HSE06 hybrid DFT run on FeB-type MnB [Pnma], -2% biaxial strain in the (100) plane finished: net spin moment = 1.50 μB/atom; vs lab value: unstrained MnB (Pnma): saturation moment per atom = 0.96 μB (0 K)
HSE06 hybrid DFT run on tetragonal ScTa2Fe3 [P4/mmm] finished: net spin moment = 0.86 μB/atom
PBEsol+SOC run on rhombohedral CdMn2SnO6 [R3] finished: net spin moment = 0.80 μB/atom
r2SCAN meta-GGA run on LaCo3Pd2 [Cmmm], -3% uniaxial strain along [010], other dimensions held finished: net spin moment = 0.84 μB/atom
HSE06 hybrid DFT run on cubic MnPd2Pb [Fm-3m], in the unit cell of MnPd2Sn finished: net spin moment = 1.14 μB/atom
WC run on ScTiMn4 [F-43m], -2% biaxial strain in the (111) plane finished: net spin moment = 0.25 μB/atom
r2SCAN meta-GGA run on tetragonal Gd3ZrO [P-4m2], -4.5% [001] uniaxial strain finished: net spin moment = 0.00 μB/atom
HSE06+D3(BJ) run on orthorhombic CuSiSO2 [Pmc21] finished: net spin moment = 0.20 μB/atom
DFT (PBEsol) run on hexagonal CsNdS2 [P63/mmc] finished: net spin moment = 0.75 μB/atom
LAK run on cubic ZrCr2Mn [F-43m], in the unit cell of TiCr2Mn (remark: doubtful) finished: net spin moment = 0.17 μB/atom
DFT-LDA run on tetragonal Pd3FeAg2 [P4/mmm] (remark: doubtful: it relaxed to a cell whose proportions differ from the given one's by over 8%) finished: net spin moment = 0.59 μB/atom
MS0 run on tetragonal Sc2FeRu [P4/mmm] finished: net spin moment = 0.28 μB/atom
PBEsol+SOC run on orthorhombic Co5Pt [Cmmm] finished: net spin moment = 1.46 μB/atom
DFT-LDA run on tetragonal CoPtNi2 [P4/mmm] finished: net spin moment = 0.82 μB/atom
HSE06+D3(BJ) run on trigonal Sn3VS7Te [P3m1], in the unit cell of Sn3ZrS7Te finished: net spin moment = 0.10 μB/atom
r2SCAN meta-GGA run on cubic MnFe7 [Fm-3m] finished: net spin moment = 2.92 μB/atom
r2SCAN+rVV10 run on Mn3Ga2Al [Cmmm] finished: net spin moment = 1.38 μB/atom
DFT-LDA run on CsCl-type MnZn, in the unit cell of MnAl finished: net spin moment = 1.32 μB/atom
WC run on hexagonal TiBiS2 [P-6m2], sheared by +5.4% between the [11-20] and [0001] axes finished: net spin moment = 0.05 μB/atom
HSEsol run on orthorhombic TiAu5 [Cmmm] finished: net spin moment = 0.19 μB/atom
BLYP run on TiZr2MoN4 [P3m1] finished: net spin moment = 0.00 μB/atom
r2SCAN meta-GGA run on SmIrPt [Imma], on the lattice of LaIrPt (remark: doubtful: the cell isn't fully relaxed) finished: net spin moment = 1.85 μB/atom
vdW-DF-C09 run on rhombohedral Ti3Te4 [R-3m] finished: net spin moment = 0.48 μB/atom
optB88-vdW run on monoclinic BaSr2NiO4 [C2/c], at p = 7.5 GPa finished: net spin moment = 0.25 μB/atom